{"formula": "YInSc5N7", "sg": "Cm", "xc": "PBE", "remark": "doubtful: it includes the strain energy of another functional's geometry", "ΔH_mix relative to Y2Sc5N7 (C2/m) and In2Sc5N7 (C2/m) [meV/atom]": 2.077}